According to PBEsol, AlIn2PAs2(10-10) surface [P-3m1, No. 164] (slab thickness = 6.7 Å) has a density of states N(E) averaged over approximately E_F ± 0.2 eV of 0.244 states/eV per atom.
According to r2SCAN, Zr4N3(100) surface [I4/mmm, No. 139] (slab thickness = 6.8 Å) has a density of states N(E) averaged over approximately E_F ± 0.2 eV of 0.476 states/eV per atom.